HfO2 (space group Pca21), Mg on Hf's site next to N on O's site, charge +3, at a 3-fold site of O, C1 symmetry by PBEsol at r²SCAN's lattice -> mean separation of the defect's nitrogen atom from 2 neighbouring oxygen atoms 1.272 Å
beta-Si3N4 (space group P63/m), interstitial Ir, charge -2, spin 1/2, about C3h symmetry by r²SCAN on HSE06 geometries (remark: this charge is never the stable one) -> total net spin on iridium atoms 0.36 electrons, total net spin on nitrogen atoms 0.50 electrons, total net spin on silicon atoms 0.14 electrons
C replacing N in the TiN(001) / a-HfO₂ / TiN(001) stack, interface 1, electrode-side interfacial plane, coordination 5 Ti, 8.6×10^13 cm^-2 by r²SCAN (remark: one site in one model; only its sign was checked against measurements) -> shift of the metal/oxide barrier for electrons (positive toward higher effective work function) 0.03 eV
reaction Pt(PF3)2* → Pt(PF3)* + PF3* on Si-terminated PtSi(011) (axes b < a < c) precovered with 10.1 Si per nm², lateral cell area: 1.58 nm² by r²SCAN+rVV10//rev-vdW-DF2 (remark: this method puts whole depositions too far uphill) -> ΔE_rxn (species adsorbed separately) 0.40 eV
α-cristobalite SiO₂(101) surface with 4.9 single silanol groups per nm², O atom (in C2CoNO3; bonded to C; one of 2 alike) of the adsorbed product of the step Co(CO)3(NO) → Co(CO)2(NO)* + CO, surface coverage 0.61 nm⁻² by r²SCAN ΔSCF on r²SCAN+rVV10 geometries (remark: not checked against measurements; the product may have lower forms) -> O 1s XPS chemical shift referenced to the O atom bonded to C in the free Co(CO)₃(NO) molecule -1.00 eV, initial-state component of the O 1s binding energy shift with respect to O bound to C in gaseous Co(CO)₃(NO) -0.36 eV, screening contribution to the O 1s binding energy shift with respect to O bound to C in gaseous Co(CO)₃(NO) -0.64 eV
amorphous In-Ga-O with In:Ga = 1:5, Ga atom (bonded to 5 O at 1.92 to 2.03 Å), defect-free, melt-quenched sample 6 by LAK on r²SCAN geometries (remark: such values missed their lab check; a learned potential made the glass; the sign means little, as η is near 1) -> NQCC C_Q for Ga-71 16.7 MHz
reaction SiH₃Cl* → SiH₃* + Cl* on Ni/Si-terminated NiSi(111) with 1.9 dmap (1-dimethylamino-2-propoxide) per nm² preadsorbed, 1.54 nm² cell, dmap: 1-dimethylamino-2-propoxide by harmonic transition-state theory on RPBE//rev-vdW-DF2 (remark: the layer has a lower arrangement that the search missed; the barrier may be too low, as DFT didn't follow the whole path) -> base-10 logarithm of the per-site reverse rate constant in s⁻¹ at 300 °C and unit coverages 1.9, common logarithm of the reaction probability per surface collision from the gas phase at 300 °C, layer blocking not included -10.0
interfacial F in the Ru(0001)/β-Si₃N₄(0001) coincidence-lattice supercell, interfacial solute density of one atom per 1.58 nm², 25:3 surface cells in coincidence at 30°, Si₃N₄ side strained by 2.6% and 2.6% by PBEsol (remark: the same calculation in r2SCAN missed its lab check; an idealized interface, with no sites tried inside the Si3N4; the fracture surfaces are metastable) -> ΔW_sep per solute atom (Rice-Wang), solute on the Ru fracture surface, negative for embrittlement -1.21 eV
the aqueous conversion of [Cu(C5H10NO2S)(H2O)3]⁺ (octahedral, doublet, ligand bound by 1 amine N, 1 carboxyl O and 1 thioether S) to [Cu(C5H10NO2S)(H2O)2]⁺ (square pyramidal, doublet, ligand bound by 1 amine N, 1 carboxyl O and 1 thioether S), balanced by liquid water; ligand, in any protonation state: L-methioninate by ωB97M-V/SMD//B3LYP-D4 with no outer waters (remark: not checked against measurements) -> standard Gibbs energy change (ΔG°, 25 °C) -0.2 kJ/mol
gas-phase ligand-exchange reaction MoO₂Br₂ + SiCl(CH₃)₃ → MoO₂BrCl + SiBr(CH₃)₃ by transition-state theory with Eckart tunneling on r²SCAN-D4//ωB97X-D3(BJ) (remark: not checked against measurements) -> log10 rate constant (cm3 molecule-1 s-1, 100 °C, high-P limit) -31.0, log10 rate constant (cm3 molecule-1 s-1, 200 °C, high-P limit) -27.7, log10 rate constant (cm3 molecule-1 s-1, 300 °C, high-P limit) -25.6, log10 rate constant (cm3 molecule-1 s-1, 400 °C, high-P limit) -24.0
ZB GaAs, C_As-As_Ga pair, charge +1, C3v symmetry, local vibrational mode: the highest of 2, 2-fold degenerate by PBEsol at r²SCAN's lattice -> harmonic wavenumber for a supercell of 64 lattice sites with single-k-point sampling 517 1/cm
homogeneous gas-phase protolytic reaction between SiH₂I₂ and CH₃C(O)OH producing SiHI₂OC(CH₃)(O) and H₂ by ωB97X-D3(BJ) -> internuclear separation of the reacting Si–H bond in the first reactant 1.48 Å, Mayer bond order in reactant 1 of the Si–H bond involved in the reaction 0.94, Si Hirshfeld charge (first reactant) 0.24 e, length of the hydrogen–oxygen bond that reacts in the second reactant 0.97 Å, Mayer bond order in reactant 2 of the H–O bond involved in the reaction 0.95
fluorinated monoclinic HfO₂(-111) surface at a F coverage of 18.3 nm⁻², top Hf atom (originally bonded to 6 F; already out on the surface, 6.3 Å from its lattice site) carrying 1 DME (DME = 1,2-dimethoxyethane), rebuilt surface structure, A_cell = 1.31 nm² by r²SCAN+rVV10 (remark: includes a rearrangement of the surface; the surface has many rebuilt forms, and lower ones may exist; the surface is metastable, as it has a lower form) -> atoms-in-molecules (AIM) Bader charge of Hf 2.86 e, total Bader charge of the ligands 0.21 e, outward movement of the Hf atom -0.08 Å, shortest surface bond of the Hf atom 2.12 Å, number of surface atoms still bonded to the Hf atom 3
Hf_Ga-substituted α-Ga₂O₃ (R-3c) at an Hf fraction of 1.56% on the Ga site, 6.5×10²⁰ cm⁻³, neutral dopants arranged periodically, fixed undoped r2SCAN cell, without spin-orbit interaction by LAK on r²SCAN geometries (remark: not checked against measurements) -> number of conduction electrons per impurity atom 1
ferroelectric LiTaO₃, Ag_Li, chemical potentials referenced to the elemental phases by r²SCAN with HSE06 band edges (remark: not checked against measurements) -> formation energy for E_F in the middle of the band gap 4.27 eV, lowest-formation-energy charge state at midgap 0.00 e
titanium-doped HfO₂, antipolar orthorhombic phase (Pbca), dopant concentration 12.5% of cation sites, in-plane lattice fixed to the polar phase's (111) plane at 0% biaxial strain, most stable orientation of this phase, one Hf₂₈Ti₄O₆₄ special quasirandom structure by LDA (remark: not checked against measurements) -> smallest pseudocubic lattice constant 4.916 Å, middle pseudocubic lattice parameter 4.970 Å, longest pseudocubic lattice constant 5.151 Å
gaseous Rh(CO)(NO), name: carbonyl(nitrosyl)rhodium by G0W0@ωB97X-D3(BJ)//ωB97X-D3(BJ) (remark: not checked against measurements) -> binding energy of occupied level 7 counted down from the HOMO, degenerate levels counted once 17.5 eV, binding energy of occupied level 8 counted down from the HOMO, degenerate levels counted once 18.9 eV, binding energy of occupied level 9 counted down from the HOMO, degenerate levels counted once 22.3 eV, binding energy of occupied level 10 counted down from the HOMO, degenerate levels counted once 34.7 eV, binding energy of occupied level 11 counted down from the HOMO, degenerate levels counted once 36.5 eV
one H atom on free-standing single-layer 1H-MoS₂ bearing one top-face O-for-S substitution, final site for approach from below by r²SCAN+rVV10 -> calculated HOMO–LUMO gap at the Γ point in a periodic sheet of 81 atoms 0.86 eV
amorphous Ga-Zn-O with Ga:Zn = 1:1, O atom (bonded to 1 Ga and 2 Zn; 3.35 Å from the defect) at interstitial H (charge -1; as H on metal; nearest metals Zn at 1.6 Å, Zn at 2.0 Å, Zn at 3.2 Å, Ga at 3.2 Å and Zn at 3.5 Å) by r²SCAN (remark: not checked against measurements; a learned potential made the glass; usually not the lowest form at this charge; without the cell's charged background, about 0.2 eV higher per unit of positive charge; with the core hole its sign may differ) -> O 1s BE shift (initial state only) vs. mean O BE of the defect-free film -0.37 eV, initial-state O 1s core-level binding energy shift relative to the same atom in the defect-free structure -0.01 eV
amorphous Ga-Zn-O with Ga:Zn = 5:1, O atom (bonded to 3 Ga at 1.78 to 1.92 Å), defect-free, melt-quenched sample 5 by LAK on r²SCAN geometries (remark: such values missed their lab check; a learned potential made the glass) -> oxygen-17 quadrupolar coupling C_Q 4.18 MHz
indium vacancy near the interface between Al₂O₃ and As-terminated In₀.₅Ga₀.₅As(001), 5.4 Å into the In0.5Ga0.5As from interface 2, the lower As-terminated (001) face of In0.5Ga0.5As against Al2O3, at a site bonded to 4 As, Fermi level at the VBM of In0.5Ga0.5As, against tetragonal In by r²SCAN (remark: one site in one model; the defect moves or rebonds away from this site; not checked against measurements) -> E^f (q = +3) 3.18 eV, E^f (q = +2) 2.97 eV, E^f (q = +1) 2.72 eV
sulfur substituting for silicon with added hydrogen close to the interface between Si₄O₅N₂ and Si(001), z = 2.9 Å into Si, with z = 0 at interface 1 by HSE06 (remark: one site in one model; shallow levels aren't counted) -> stable charge state at the Si VBM 1 e, equilibrium defect charge for the Fermi level at E_C of Si 0.00 e
amorphous In-Zn-O with In:Zn = 5:1, O atom (bonded to 2 In and 2 Zn; 3.42 Å from the defect) at an O vacancy holding two H (charge 0; as two H on metals; the missing O was bonded to 2 In and 1 Zn; nearest metals Zn at 1.9 Å, In at 2.2 Å, In at 2.4 Å, Zn at 3.2 Å and In at 3.4 Å) by HSE06 on r²SCAN geometries (remark: such values missed their lab check; a learned potential made the glass; the structure isn't a minimum in HSE06) -> oxygen-17 quadrupolar coupling C_Q 3.71 MHz
initially bare anatase TiO2(001), after adsorbing 0.8 HF per nm², 1.28 nm² cell by RPBE//r²SCAN+rVV10 (remark: a rebuilt layer, which a real surface needn't reach; the starting surface has a lower form) -> modification-induced vacuum level shift, measured against the potential deep inside the slab 0.49 eV